Computed values

NaLi₂BiBr₆ in #148 by DFT (PBEsol) → static εr 10.3
Ba₄P₂IBr in #10 by DFT (PBEsol) → volume per atom 37.8 Å³/atom
GaBP₂ in #160 by optPBE-vdW (remark: without LO-TO splitting) → highest optical phonon frequency at Γ 701 1/cm
LaSeCl in #59 by r2SCAN+rVV10+SOC → E_form -2.51 eV atom⁻¹